HfF4(100), reaction Hf* + 4 F* + 3 H2(g) → Hf vacancy + HfH3F(g) + 3 HF(g) at a top Hf atom (originally bonded to 6 F), 1.52 nm² cell
functional: HSE06-D3(BJ)//r2SCAN+rVV10
remark: r2SCAN+rVV10 missed its lab check on which materials etch
overall reaction energy per atom removed: 9.62 eV

fluorinated monoclinic HfO2(-111), with 18.3 F per nm², reaction Hf* + 4 F* + 2 NH3(g) → Hf vacancy + HfF2(NH2)2(g) + 2 HF(g) at a top Hf atom (originally bonded to already come out onto the surface, 6.3 Å from its site, and has 6 F), in a rebuilt form of the surface, 1.31 nm² cell
functional: ωB97M-V//r2SCAN+rVV10
remark: r2SCAN+rVV10 missed its lab check on which materials etch; the surface has many rebuilt forms, and lower ones may exist; the surface is metastable, as it has a lower form
overall reaction energy per atom removed: 5.26 eV